At the transition-state theory on optB88-vdW//r²SCAN+rVV10 (no better than guessing on published processes) level, the initial uptake of (2,4-dimethylpentadienyl)(ethylcyclopentadienyl)ruthenium after the inhibitor pyridine (100 Pa; a layer with a one-molecule gap in each cell wherever it stays) on clean TiN(100) vs. amorphous Si3N4 (4.3 NH2/nm², 4.3 NH/nm²) (precursor partial pressure 10 Pa) (remark: r2SCAN+rVV10 missed its lab check on sticking probabilities; first steps on ideal surfaces, not a film's selectivity; one patch of a glass that a learned potential made; the limits are for a further step that takes 1 s or no time; the slab has a lower form; this approach missed its lab check on selectivity; uptake on Si3N4 may be too low; uptake on TiN(100) may be too low) shows a lower bound on log₁₀(r_TiN(100)/r_Si3N4) at 150 °C of -63.0 and an upper end of the estimated range of log10 of the TiN(100)-to-Si3N4 uptake rate ratio at 150 °C of -55.0.